First-principles data

one added water molecule (whole or as two hydroxyls) in amorphous In-Zn oxide (In:Zn = 1:3), at a site beside a void where it rests at charge 0 as two hydroxyls, with O bonded to Zn at 1.96 Å, Zn at 2.08 Å, Zn at 2.48 Å, and O bonded to Zn at 2.07 Å, In at 2.16 Å, Zn at 2.37 Å / HSE06 (remark: a learned potential made the glass; not checked against measurements, and a related check on crystals missed; one site in one model) / E(2 OH) − E(intact molecule): -0.58 eV